* tetragonal Mn4LaCaGe4 in P4/mmm: HSE03 near-Fermi-level density of states (DOS, window half-width ≈ 0.2 eV) 0.263 states/eV per atom, spin polarization near EF -22.88 %, largest atomic spin magnetic moment 4.267 Bohr magnetons